Simulation summary

formula	symmetry	system	functional	remark	result
In2O3 (Ia-3) with Sn on 3.12% of the In sites (9.5×10²⁰ cm⁻³)	-	periodic array of neutral dopants, site beside 6 O, at the undoped r2SCAN lattice, site symmetry -3, no spin-orbit coupling	TASK on r2SCAN geometries	not checked against measurements; another form is close in energy, and other methods may prefer it	Fermi level relative to the conduction band minimum of the undoped host at the same electron concentration with a jellium background 1.119 eV
bare W(110) surface	-	reaction [C2H3O2]* + Hf(OtBu)4 → OtBu* + [C2H3O2]Hf(OtBu)3* (Hf(OtBu)4 = tetrakis(tert-butoxo)hafnium) at a full inhibitor layer of acetic acid (bound by AcOH → C2H3O2* + ½ H2; 7.4 per nm²), less one molecule per cell,, 1.48 nm² cell, gas at 10 Pa	transition-state theory on rev-vdW-DF2//r2SCAN+rVV10	not checked against measurements; from a constrained structure, not a true saddle; with estimated vibrations	log10(k/s⁻¹) from the adsorbed state at 250 °C -55.1
bare Cu(111) surface	-	reaction [C5H9O2]* + Ru(tmm)(CO)3 → [C5H9O2]Ru(tmm)(CO)2* + CO (Ru(tmm)(CO)3 = tricarbonyl(trimethylenemethane)ruthenium) at a full inhibitor layer of pivalic acid (bound by tBuCOOH → C5H9O2* + ½ H2; 3.4 per nm²), 1.48 nm² cell, gas at 10 Pa	transition-state theory on optB88-vdW//r2SCAN+rVV10	not checked against measurements; a higher saddle may lie on the way; an unconfirmed saddle; with estimated vibrations	log10(k/s⁻¹) from the adsorbed state at 250 °C -13.6
gadolinium- and germanium-doped Pca2_1 ZrO2 with the two dopants on 12.5% and 6.25% of the cation sites respectively and 3.12% of the O sites vacant for charge compensation	-	stress-free, one quasi-random Zr26Gd4Ge2O62 cell	r2SCAN+rVV10	the polar phase is strongly distorted	volume per cation site 34.58 Å^3; mean polar off-site displacement of the anion sublattice from fluorite 0.218 Å
a-InGaZnO (In:Ga:Zn = 1:3:6)	-	Zn atom (bonded to 4 O at 1.89 to 2.05 Å), defect-free, quenched sample 3	DFT-r2SCAN	such values missed their lab check; a learned potential made the glass	⁶⁷Zn NMR quadrupolar coupling parameter C_Q 15.1 MHz; quadrupolar asymmetry 0.39
the gas-phase dissociative ionization e⁻ + ZrCp(OH) → ZrCp⁺ + OH + 2 e⁻	-	-	CCSD(T)//ωB97X-D3(BJ)	not checked against measurements	thermodynamic threshold energy at 0 K 11.24 eV
4H-SiC	P63mc	Cr on Si's site, 4H polytype, charge +1, spin 1/2, on the hexagonal site of Si, about C1 symmetry, nucleus: Si with 4 C at 1.87 to 1.91 Å, 3.11 Å from the atom with the most spin	DFT-HSE06	the isotropic part lacks core polarization	weakest principal silicon-29 hyperfine coupling -23.0 MHz; ²⁹Si A-tensor principal component of second-largest magnitude -23.4 MHz; ²⁹Si A-tensor eigenvalue of greatest magnitude -29.8 MHz
gaseous Hf(vinyl)4	-	name: tetravinylhafnium	ωB97X-D3(BJ)	-	Hf partial atomic charge (Hirshfeld) 0.62 e; Hirshfeld charge on each vinyl ligand -0.16 e
hydrogenated amorphous silicon carbide (a-SiC:H, 42 at.% H, Si40C44H60 cell)	-	reaction Si-H + HF → Si-F + H2 of one molecule with one Si-H bond, at one 1.49 Å bond picked for a low transition state, with the attacked Si bonded to H at 1.49, C at 1.85, C at 1.93 and C at 1.97 Å, and the leaving H to 1 Si, in the product	r2SCAN+rVV10	the glass is a bond-switching model	distance between the attacked Si and the F of the molecule 1.63 Å
diamond-cubic Ge	Fd-3m	Y on Ge's site, charge -1, Y relaxed off the site, no free-carrier scattering, 1e20 defects/cm³, 300 K, relaxation-time approximation	HSE06 (partly with r2SCAN force constants) + T-matrix and Boltzmann transport	the same calculation in r2SCAN missed its lab check on dopants that give free carriers; from a small supercell, whose images affect the defect strongly; rough, as an atom is too loosely held to be harmonic	frequency at which the cumulative κ_L reaches 50% of its total 0.80 THz; cutoff phonon mean free path for 50% accumulation of κ_lat 780 nm
a-Si3N4 with 4.3 NH2/nm² and 4.3 NH/nm²	-	tricarbonyl(trimethylenemethane)ruthenium adsorbed on a full inhibitor layer of benzenethiol (bound by PhSH + NH2* → C6H5S* + NH3; 3.4 per nm²), less one molecule per cell,, 1.16 nm² cell	HSE06-D3(BJ)//r2SCAN+rVV10	not checked against measurements; one patch of a glass that a learned potential made; the slab has a lower form	energy change on adsorption of the intact molecule (negative if bound) -0.58 eV
TiN(111), with a full layer of NH in the places of the next N versus amorphous SiO2 with 4.1 OH per nm²	-	initial uptake of MoCl5 after the inhibitor (dimethylamino)trimethylsilane (100 Pa; a layer with a one-molecule gap in each cell wherever it stays), precursor at 10 Pa	transition-state theory on rev-vdW-DF2//r2SCAN+rVV10 (no better than guessing on published processes)	this method missed its lab check on sticking probabilities; first steps on ideal surfaces, not a film's selectivity; one patch of a glass that a learned potential made; the slab has a lower form; this approach missed its lab check on selectivity	log10 of the uptake rate on NH-covered TiN over that on SiO2 (250 °C) 8.4
O-transfer channel of the gas-phase Co(CO)3 + N2O reaction leading to CoO(CO)3 + N2	-	-	PBE0-D3(BJ)//ωB97X-D3(BJ)	the same calculation in ωB97M-V missed its lab check on activation energies; spin-contaminated	transition-state enthalpy at 298 K (relative to the separated reactants, doublet path, step 1 of 2) 90.2 kJ/mol
amorphous In-Ga-Zn oxide (In:Ga:Zn = 2:2:1)	-	H atom (of a hydroxyl; nearest O at 1.010 and 1.49 Å; its O has Ga at 1.82 Å (which has 4 O), In at 2.13 Å (6 O)) at interstitial H (charge +1; as a hydroxyl; nearest metals Ga at 2.3 Å, Ga at 2.3 Å, Zn at 2.4 Å, Zn at 2.5 Å and In at 2.6 Å)	DFT-r2SCAN	such values missed their lab check, which had only other elements; a learned potential made the glass; includes a lasting rearrangement of the glass	²H quadrupole coupling constant C_Q 0.159 MHz; quadrupolar asymmetry 0.15
surface-fluorinated wurtzite ZnO(10-10), θ(F) = 11.9 nm⁻²	-	reaction Zn* + CO(g) → Zn(CO)* at a top Zn atom (originally bonded to 4 F and 1 O), 1.34 nm² cell	r2SCAN+rVV10	not checked against measurements; the surface is metastable, as it has a lower form	ligand-uptake reaction energy -0.35 eV
gas-phase reaction HfCl3(NHEt) → HfHCl3 + HN=CHMe	-	-	PBE0-D3(BJ)	-	magnitude of the imaginary frequency at the transition state 170 cm⁻¹; d(C-H) of the breaking bond in the transition state 1.959 Å; d(Hf-N) of the breaking bond in the transition state 2.252 Å; transition-state Hf-H bond length (bond being formed) 1.871 Å
wurtzite AlN doped with 4.17% Gd on the cation sites	-	stress-free, one quasi-random Al46Gd2N48 cell	DFT-PBEsol	the same calculation in HSE06 missed its lab check; 4f levels left out	calculated band gap (counting any defect levels) 3.81 eV
H interstitial in amorphous In-Ga-Zn-O (In:Ga:Zn = 1:2:1)	-	-	HISS	a learned potential made the glass; not checked against measurements	inter-sample SD of the (+1/-1) defect transition level from each charge state's minimum-energy site (non-hydride configurations excluded at q = -1) 0.17 eV; standard deviation over samples of the +1/-1 transition level, between each charge's most stable site 0.22 eV
H_O in low-density a-InGaZnO4 (4.75 g/cm³)	-	charge -1, with H bonded to Ga at 1.54 Å, and 2.62 Å from the nearest O	DFT-r2SCAN	a learned potential made the glass; this method's wavenumbers just missed their lab check	frequency of the highest harmonic H mode 1960 cm⁻¹; H Bader charge -0.41 e
perovskite-type SrTiO3 with 2 N and 1 vacancy, both on the O sublattice, per 4 formula units	-	lowest arrangement found, stress-free, space group P1, pseudocubic axes a ≤ b ≤ c	DFT-PBEsol	not checked against measurements	lattice parameter along the a axis 3.886 Å; cell parameter along the b axis 3.917 Å; c-axis lattice constant 3.962 Å; cell volume per formula unit 60.30 Å^3; avg. ∠M–X–M (X = anion linking MX₆ octahedra) 166.3 °; largest absolute difference between a cell angle and 90° 0.3 °
a-SiO2 (4.1 OH/nm²)	-	methoxo(methyl)bis(methylcyclopentadienyl)hafnium adsorbed on a full inhibitor layer of butylphosphonic acid (bound by BuPO3H2 + OH* → PC4H10O3* + H2O; 3.4 per nm²), less one molecule per cell,, 1.45 nm² cell	optB88-vdW//r2SCAN+rVV10	not checked against measurements; a better pose may have been missed; one patch of a glass that a learned potential made; the slab has a lower form	energy change on adsorption of the intact molecule (negative if bound) -1.28 eV
amorphous In-Ga oxide (In:Ga = 2:1)	-	O atom (bonded to 3 In; 3.55 Å from the defect) at an O vacancy holding one H (charge -1; as H on metal; the missing O was bonded to 3 In and 1 Ga; nearest metals In at 1.7 Å, Ga at 2.2 Å, In at 2.2 Å, Ga at 2.5 Å and Ga at 3.5 Å)	DFT-r2SCAN	such values missed their lab check; a learned potential made the glass; metals trap two of the electrons, and in HSE06 such forms are almost never as stable as charge +1; the sign means little, as η is near 1	¹⁷O quadrupole coupling constant (C_Q) 3.29 MHz; quadrupolar asymmetry 0.90
amorphous indium-zinc oxide (1:3 In:Zn)	-	O atom (bonded to 2 In and 2 Zn; 2.62 Å from the defect) at an O vacancy (charge +2; the missing O was bonded to 1 In and 4 Zn; nearest metals Zn at 2.0 Å, Zn at 2.0 Å, In at 2.3 Å, Zn at 2.8 Å and Zn at 2.9 Å)	DFT-r2SCAN	such values missed their lab check; a learned potential made the glass; the sign means little, as η is near 1	¹⁷O quadrupole coupling constant (C_Q) -2.19 MHz; quadrupolar asymmetry 0.98
free-standing slab model of the anatase (I41/amd) TiO2 (001) surface containing 6 cation layers	-	2×2 cell, with 3 × (O replaced by 2 F) on each face per 57 Å² cell	r2SCAN+rVV10	the same calculation in HSE06 missed its lab check; the k-mesh can miss a band edge	bulk-referenced ionization potential (average of the two surfaces) 8.98 eV